At the MACE-MPA-0 (machine-learned potential) level, CuZnO2 [R3m] shows a G$_{VRH}$ of 22.78 GPa, a Young's modulus (Voigt–Reuss–Hill average) of 64.47 GPa, a C$_{11}$ of 182.4 GPa, a C$_{12}$ of 113.6 GPa, a C$_{13}$ of 92.12 GPa and a C$_{33}$ of 178.3 GPa.

As measured, Si0.5Ge0.5 (alloy, amorphous) has an optical gap of 1.43 eV (film, hydrogenated a-Si,Ge:H, about 50 at.% Ge, magnetron sputtered, Tauc plot). According to GW (G0W0 from PBE), SiGe [P3m1] (+2.4% biaxial strain in the (0001) plane) (remark: doubtful: the step to a band edge, which was taken from another method's bands, may not hold here) has a calculated electronic band gap of 0.6 eV.